1. amorphous InGaZnO₄ generated with a cooling rate of 3 K/ps, Ga atom (bonded to 5 O; 3.65 Å from the defect) at interstitial H (charge +1; as a hydroxyl; nearest metals Zn at 2.4 Å, In at 2.6 Å, In at 2.7 Å, In at 2.8 Å and In at 2.8 Å): LAK on r²SCAN geometries (remark: such values missed their lab check; a learned potential made the glass) C_Q (e²qQ/h) of ⁷¹Ga 16.4 MHz